clean RuO2(110), ordered monolayer of the phosphonic acid C4H11O3P (R-PO(OH)2 → RPO3H* + H*, R = butyl, H* on a surface anion), molecules packed at 3.4 per nm², 2 to a cell | rev-vdW-DF2 (remark: r2SCAN+rVV10's magnetism here may be an artefact; a proton has passed between the heads, so the equation gives their average form; without spin, though the layer may be magnetic) | number of gauche bonds in the tails: 0 per cell | mean number of bonds to the surface: 1.5 per molecule | mean bond length from the molecule's O to the surface's Ru: 2.05 Å
α-Al2O3 [R-3c], complex of H in an interstitial position and a substitutional C impurity at the O site, M_tot = 1 μ_B at q = -2, M_tot = 0 μ_B at q = -3 | DD-r2SCAN (remark: one charge is never the lowest (negative U); the pair isn't bound at some charges; the carrier changes its orbital on the way; such barriers missed their lab check, and real ones can be far lower) | classical capture barrier from the configuration-coordinate curves (electron capture at charge -2): 0.12 eV | Marcus capture barrier (electron capture at charge -2): 0.13 eV | Marcus capture barrier (hole capture at charge -3): 1.65 eV